Calculated properties

Compound	Symmetry	Case	Theory	Remark	Result
Fe2Co3	P-6m2	-	DFT-PBEsol	doubtful	a 2.447 angstrom; c 19.61 angstrom
rhombohedral AgIn12Bi6 (10-11)	#148	16.2 Å thick layer	DFT-HSE06	-	WF 3.91 eV